First-principles data

We ran r2SCAN with semicore states on an O atom (bonded to 3 In at 2.06 to 2.13 Å) in amorphous InZnO_x (In/Zn = 5/1) (melt-quench model no. 6, without defects) (remark: such values missed their lab check; a learned potential made the glass) and found that its ¹⁷O quadrupole coupling constant (C_Q) is 3.84 MHz.